DFT results

At the MACE-MPA-0 (machine-learned potential) level, Pd4Ta in I4/m shows a C44 of 102.6 GPa, a polycrystalline Poisson's ratio ν (Hill average) of 0.340, a polycrystalline P-wave velocity of 4.671 km s⁻¹, a transverse wave speed cT in a polycrystalline solid of 2.301 km s⁻¹ and an elastic Debye temperature θD of 308.0 K.
According to DFT (LDA), AuNi5Pt4 in P4/mmm (remark: doubtful) has a C44 of 128.7 GPa, a magnetocrystalline anisotropy energy E_MCA (positive favors an easy axis) of 0.356 meV/atom, a magneto-crystalline anisotropy energy (MAE) per volume (positive values favour an easy axis) of 4.513 MJ/m³, an element-resolved orbital moment for the most magnetic element of 0.002 Bohr magnetons, a polycrystalline Poisson's ratio ν (Hill average) of 0.334 and a polycrystalline P-wave velocity of 4.730 km s⁻¹.
According to PET-MAD-S 1.6 (machine-learned potential), CdLi2S4Si in I-42m has a C44 of 24.31 GPa, a polycrystalline Poisson's ratio ν (Hill average) of 0.307, a polycrystalline P-wave velocity of 5.020 km s⁻¹, a transverse wave speed cT in a polycrystalline solid of 2.647 km s⁻¹ and an elastic Debye temperature θD of 322.1 K.
According to MACE-MPA-0 (machine-learned potential), CaGe2Mn2Sc in P-3m1 has a C44 of 33.14 GPa, a polycrystalline Poisson's ratio ν (Hill average) of 0.200, a polycrystalline P-wave velocity of 4.774 km s⁻¹, a transverse wave speed cT in a polycrystalline solid of 2.923 km s⁻¹ and an elastic Debye temperature θD of 355.5 K.
At the MACE-MPA-0 (machine-learned potential) level, ordered CoGa0.75Al0.25 in R-3m shows a C44 of 75.47 GPa, a polycrystalline Poisson's ratio ν (Hill average) of 0.295, a polycrystalline P-wave velocity of 5.995 km s⁻¹, a transverse wave speed cT in a polycrystalline solid of 3.234 km s⁻¹ and an elastic Debye temperature θD of 471.3 K.
At the SevenNet-0 (machine-learned potential) level, Cs2Zn2SbP in P-6m2 shows a C44 of 6.75 GPa, a polycrystalline Poisson's ratio ν (Hill average) of 0.306, a polycrystalline P-wave velocity of 2.748 km s⁻¹, a transverse wave speed cT in a polycrystalline solid of 1.452 km s⁻¹ and an elastic Debye temperature θD of 150.3 K.
According to MACE-MPA-0+D3(BJ) (machine-learned potential), H6PdSr in R-3m has a C44 of 28.40 GPa, a polycrystalline Poisson's ratio ν (Hill average) of 0.260, a polycrystalline P-wave velocity of 4.383 km s⁻¹, a transverse wave speed cT in a polycrystalline solid of 2.495 km s⁻¹ and an elastic Debye temperature θD of 384.9 K.
At the DFT-PBEsol level, MoNV2 in P4/nmm shows a C44 of 66.85 GPa, a polycrystalline Poisson's ratio ν (Hill average) of 0.330, a polycrystalline P-wave velocity of 7.269 km s⁻¹, a transverse wave speed cT in a polycrystalline solid of 3.665 km s⁻¹ and an elastic Debye temperature θD of 544.0 K.
At the EAM (force field) level, Pt2Co3 in P-3m1 shows a C44 of 25.98 GPa, a polycrystalline Poisson's ratio ν (Hill average) of 0.427, a polycrystalline P-wave velocity of 4.337 km s⁻¹, a transverse wave speed cT in a polycrystalline solid of 1.544 km s⁻¹ and an elastic Debye temperature θD of 218.6 K.
At the MACE-MPA-0 (machine-learned potential) level, Rh6CuNiGa8 in I4/mmm shows a C44 of 59.76 GPa, a polycrystalline Poisson's ratio ν (Hill average) of 0.373, a polycrystalline P-wave velocity of 4.802 km s⁻¹, a transverse wave speed cT in a polycrystalline solid of 2.159 km s⁻¹ and an elastic Debye temperature θD of 302.5 K.
At the PET-MAD-S 1.6 (machine-learned potential) level, C4Mo2SiTi in P3m1 shows a C44 of 52.50 GPa, a polycrystalline Poisson's ratio ν (Hill average) of 0.351, a polycrystalline P-wave velocity of 7.221 km s⁻¹, a transverse wave speed cT in a polycrystalline solid of 3.459 km s⁻¹ and an elastic Debye temperature θD of 502.8 K.
According to SevenNet-l3i5 (machine-learned potential), CoPtSi in P6_3/mmc has a C44 of 60.52 GPa, a polycrystalline Poisson's ratio ν (Hill average) of 0.407, a polycrystalline P-wave velocity of 5.289 km s⁻¹, a transverse wave speed cT in a polycrystalline solid of 2.094 km s⁻¹ and an elastic Debye temperature θD of 303.3 K.
At the SevenNet-l3i5 (machine-learned potential) level, Pt8Pb in I4/mmm shows a C44 of 49.35 GPa, a polycrystalline Poisson's ratio ν (Hill average) of 0.420, a polycrystalline P-wave velocity of 3.487 km s⁻¹, a transverse wave speed cT in a polycrystalline solid of 1.292 km s⁻¹ and an elastic Debye temperature θD of 171.2 K.
At the CHGNet 0.3.0 (machine-learned potential) level, Br5CrCs2O in I4mm shows a C44 of 2.31 GPa, a polycrystalline Poisson's ratio ν (Hill average) of 0.403, a polycrystalline P-wave velocity of 1.829 km s⁻¹, a transverse wave speed cT in a polycrystalline solid of 0.739 km s⁻¹ and an elastic Debye temperature θD of 76.48 K.
At the MACE-MPA-0+D3(BJ) (machine-learned potential) level, Ag2Cs3I in P4/mmm shows a C44 of 7.72 GPa, a polycrystalline Poisson's ratio ν (Hill average) of 0.224, a polycrystalline P-wave velocity of 2.076 km s⁻¹, a transverse wave speed cT in a polycrystalline solid of 1.238 km s⁻¹ and an elastic Debye temperature θD of 115.8 K.
At the vdW-DF-cx level, BaPbI in R-3m shows a C44 of 10.16 GPa and a polycrystalline Poisson's ratio ν (Hill average) of 0.312.
According to SevenNet-0 (machine-learned potential), Gd2Pt5Si2 in P4/mmm has a C44 of 40.32 GPa, a polycrystalline Poisson's ratio ν (Hill average) of 0.392, a polycrystalline P-wave velocity of 3.878 km s⁻¹, a transverse wave speed cT in a polycrystalline solid of 1.634 km s⁻¹ and an elastic Debye temperature θD of 211.6 K.
At the GFN1-xTB (tight binding) level, ordered AlP0.5As0.5 in R-3m shows a C44 of 18.81 GPa, a polycrystalline Poisson's ratio ν (Hill average) of 0.316, a HV (empirical estimate) of 3.416 GPa, a polycrystalline P-wave velocity of 5.395 km s⁻¹, a transverse wave speed cT in a polycrystalline solid of 2.799 km s⁻¹ and an elastic Debye temperature θD of 328.1 K.
At the PET-MAD-S 1.6 (machine-learned potential) level, CaPd2Sn2Y in P-3m1 shows a C44 of 31.27 GPa, a polycrystalline Poisson's ratio ν (Hill average) of 0.259, a polycrystalline P-wave velocity of 3.864 km s⁻¹, a transverse wave speed cT in a polycrystalline solid of 2.203 km s⁻¹ and an elastic Debye temperature θD of 257.9 K.
At the DFT-HSE06 level, BMnW in P4/mbm (remark: doubtful) shows a C44 of 98.67 GPa, a largest atomic spin magnetic moment of 4.014 Bohr magnetons, a polycrystalline Poisson's ratio ν (Hill average) of 0.196, a polycrystalline P-wave velocity of 5.766 km s⁻¹, a transverse wave speed cT in a polycrystalline solid of 3.544 km s⁻¹ and an elastic Debye temperature θD of 505.7 K.
At the rev-vdW-DF2 level, AuCN in R3m shows a C44 of -1.31 GPa.
At the DFT-r2SCAN level, AgAu2Sb in P4/mmm (using the Pd2AgSb cell parameters) shows a C44 of 54.40 GPa.
At the PET-OMat-S (machine-learned potential) level, LiRu3Y2 in R-3m shows a C44 of 26.56 GPa, a polycrystalline Poisson's ratio ν (Hill average) of 0.408, a polycrystalline P-wave velocity of 4.391 km s⁻¹, a transverse wave speed cT in a polycrystalline solid of 1.728 km s⁻¹ and an elastic Debye temperature θD of 223.1 K.
According to MACE-MPA-0 (machine-learned potential), WPd8 in I4/mmm (on the lattice of WRu8) has a C44 of 136.7 GPa, a polycrystalline Poisson's ratio ν (Hill average) of 0.348, a polycrystalline P-wave velocity of 5.466 km s⁻¹, a transverse wave speed cT in a polycrystalline solid of 2.639 km s⁻¹ and an elastic Debye temperature θD of 364.0 K.